When gadolinium substituting for aluminum (Gd_{Al}) in α-alumina (space group R-3c, No. 167) (neutral charge state) is calculated with r²SCAN, the on-site force constant of Gd (softest direction) is 15.9 eV/Å², the on-site force constant of Gd (intermediate direction) is 35.2 eV/Å² and the on-site force constant of Gd (stiffest direction) is 35.2 eV/Å².